Calculated properties

Calculations on AgCo8NiPt2 (P2/m) (uniaxially strained by -2% along [010]) with EAM (force field) yield a total energy per atom referenced to zero strain of 0.992 meV/atom and a σ (uniaxial, tension positive) of -1.237 GPa. Calculations on Ag3RhSr4 (R-3m) with HISS yield a bulk modulus of 32 GPa. With HSE12, we obtain for Ge3La4Li4Si (C2) a volume per atom of 23.7 Å³/atom. Calculations on CrIr6Ta (P4/mmm) with PBEsol yield a net magnetic moment μ of 0.15 μ_B/atom. Measurements on CaSe (NaCl type, Fm-3m) find a bulk modulus of 49 GPa (mean cation polyhedral modulus, equals crystal's by symmetry). Calculations on CaSe (P63/mmc) with r2SCAN yield a bulk modulus of 52 GPa. Calculations on C6HI2N3O6 (C2) (pressure: 1.5 GPa) with GW (G₀W₀@r2SCAN) yield a theoretical band gap of 4.04 eV. Calculations on Mg4ZrAg5 (P4/mmm) with r2SCAN+rVV10 (remark: doubtful: it includes the strain energy of another functional's geometry) yield a formation energy from the elements of -0.16 eV/atom. Calculations on BaHf2O6Sr (P4/mmm) with PET-MAD-S 1.6 (machine-learned potential) yield a volume per atom of 14.2 Å³/atom. With HSE06+BSE, we obtain for alpha-C3Mg2 a median optical transition energy E_med of 6.134 eV. Calculations on BiC2ZnZr4 (P-6m2) ((10-10) in-plane biaxial strain of +2%) with MACE-MPA-0 (machine-learned potential) yield a volume per atom of 18.4 Å³/atom. As measured, Pt3Si (phase not stated) has a formation enthalpy of -211 kJ/mol (298 K). With PBEsol, we obtain for Pt3Si (Pm-3m) a formation energy from the elements of -0.37 eV/atom. Calculations on AsBrTe (C2/m) (at the lattice parameters of TeAsI) with LAK yield an electron band mass of 0.32 m0. With AK13, we obtain for CaNiF5 (Immm) a theoretical band gap of 0.70 eV. With r2SCAN, we obtain for orthorhombic perovskite BiInO3 (Pna21) (ε = +1.6% along [010], all other strain components zero) a total energy per atom referenced to zero strain of 1.718 meV/atom and a σ (uniaxial, tension positive) of 2.897 GPa. With evGW0@PBEsol, we obtain for Al2GeTe (I-42d) (pressure: 4 GPa) a theoretical band gap of 1.48 eV. Calculations on CdInNaS4Zn (P1) (P1 ordered phase, 60% dissimilar pairs) with HSE06 (remark: doubtful: this method may have relaxed the cell to another structure than the given one) yield a formation energy from the elements of -0.84 eV/atom. With GAM, we obtain for Co4InSbSn2 (I4/mmm) a volume per atom of 17.4 Å³/atom. Calculations on Pd3W (Pm-3n) with TASK yield a density of states within about 0.2 eV of the Fermi energy of 0.320 states/eV per atom. Calculations on Ge2Ni2Np (I4/mmm) with HSE12s (remark: not the ground state) yield a volume per atom of 15.8 Å³/atom. Calculations on Nb3Pt8V (Immm) with HSE06 yield a volume per atom of 15.7 Å³/atom. Calculations on AlAsInSb (P3m1) with PBEsol yield a volume per atom of 28.7 Å³/atom. Calculations on Sn2ZrPbO6 (P4mm) (at 7.5 GPa) with SCAN yield a theoretical band gap of 2.08 eV. With AM05, we obtain for BaKSb (P-62m) a formation energy from the elements of -0.84 eV/atom. With PBEsol, we obtain for Ge7C (Pmm2) (+3% biaxial strain in the (010) plane, other dimensions held) a density of states within about 0.2 eV of the Fermi energy of 0.089 states/eV per atom, a total energy per atom referenced to zero strain of 19.88 meV/atom and an average in-plane stress (tensile positive) of 5.137 GPa.